Calculated properties

Within HISS+SOC, a (0001)-oriented film of Ca (calcium) (ca. 13 Å thick) is found to have a DOS near EF (about ±0.2 eV) of 0.956 states/eV per atom.